First-principles data

According to PBEsol, tetragonal ordered Mg₀.₅Zn₀.₅Te (space group P4̄m2) has a lowest optical phonon at the zone centre (negative if imaginary) of 50.64 cm⁻¹.